| formula | symmetry | method | PBEsol-calculated K_Reuss at 300 K [GPa] |
|---|---|---|---|
| Hf3SnO8 | P1 | PBEsol, Reuss's bound at 300 K | 202.5 |
| chalcopyrite copper aluminium ditelluride | - | PBEsol, Reuss's bound at 300 K | 56.0 |